First-principles data

Compound; Space group; Case; Method; Work function [eV]
rhombohedral Sc₂SiSe; R3̄m; (101̄0) surface plane, thickness t = 10.9 Å; HSE12s; 3.7
Sr3PtGa3Ge2; P-62m; (10-10) surface, 12.4 Å film; HSE; 2.7
orthorhombic WPd₃; Pmmn; (1 0 0) surface plane, thickness t = 6.8 Å; MS-PBEl; 4.9
monoclinic Zr₂CoSi₂; C2/m; (0 1 0) surface plane, thickness t = 7.7 Å; HSE; 4.2
tetragonal ScNi₂Ge₂; I4/mmm; (1 0 0) surface plane, thickness t = 5.8 Å; HSE; 4.3
tetragonal MgInAl; P4/nmm; (1 0 0) surface plane, thickness t = 9.3 Å; r2SCAN+rVV10; 4.0
monoclinic Rh₂CoSe₆; C2/m; (1 1 0) surface plane, thickness t = 10.7 Å; r²SCAN; 5.4
orthorhombic In₄GeS₃; Pmmn; (1 0 0) surface plane, thickness t = 11.1 Å; GGA-PBEsol; 3.9